Task: estimate the DFT-LDA result for monoclinic RhIn [C2/m, no. 12] (remark: doubtful: it includes the strain energy of another functional's geometry).
Answer: formation energy -0.3 eV atom⁻¹

Q: What does DFT (r2SCAN) give for K3SiH7 [P4/mbm]?
A: The formation energy is -0.3 eV atom⁻¹.